DFT results

## amorphous InGaZnO₄ with a low mass density of 4.75 g cm⁻³, Zn atom (neighbours O at 1.83 and 2.09 Å; H at 1.63 Å; nearest metal In at 2.76 Å; 1.63 Å from the defect) at an O vacancy holding one H (charge 0; as H on metal; the missing O was bonded to 2 In and 1 Zn; nearest metals Zn at 1.7 Å, In at 2.3 Å, In at 2.4 Å, Ga at 3.2 Å and Ga at 3.7 Å)
LAK on r²SCAN geometries results
remark: a learned potential made the glass; this form is never the stable one in HSE06
s-channel spin population in the atom's projector augmented-wave sphere: -0.002 electrons
atomic p spin population (PAW sphere): 0.021 electrons
d-projected spin population within the atomic PAW sphere: 0.011 electrons